According to GGA-PBEsol, α-AgGaO$_{2}$ [R$\bar{3}$m] has a mean electron mass of 0.33 m_e.